Simulation summary

When triclinic VReO6 (space group #1) is calculated with r2SCAN, of the electrons alone, the refractive index is 2.412 and the birefringence is 0.571.

We ran r²SCAN on vacancy-ordered double perovskite Rb2HfBr6 and found that its electronic permittivity by r2SCAN is 3.31.